DFT results

compound; system; functional; remark; result
dried non-crystalline SiO2 with strained, surface-exposed Si and free OH at an areal density of 1.4 nm⁻²; "C atom (in C2H4O; bonded to 3 H and C) of reacted MeCHO (inserted into a surface Si-O bond), adsorbed at an areal density of 0.69/nm²"; PBEsol ΔSCF on r2SCAN+rVV10 geometries; "its lab check passed, but had no case like this; one small patch, and a learned potential made the glass; the surface is metastable, as it has a lower form; other products may be lower"; BE(C 1s) relative to E_vac of the surface prior to adsorption (single-line experimental calibration) 290.41 eV
bare Ru(0001); "C atom (in C4H9S; bonded to 2 H and 2 C; one of 2 alike) of reacted BuSH (split into C4H9S (on Ru) and H (on Ru)), coverage 0.99 per nm²"; PBEsol ΔSCF on r2SCAN+rVV10 geometries; "its lab check passed, but had no case like this; other products may be lower"; EB(C 1s) (EF = 0, calibrated to one experimental line) 284.44 eV
pristine Mo(110); "C atom (in C6H13S; bonded to 3 H and C) of reacted HexSH (split into C6H13S (on Mo) and H (on Mo)), adsorbed at an areal density of 0.89/nm²"; r2SCAN ΔSCF on r2SCAN+rVV10 geometries; "its lab check passed, but had no case like this; other products may be lower"; EB(C 1s) (EF = 0, calibrated to one experimental line) 284.76 eV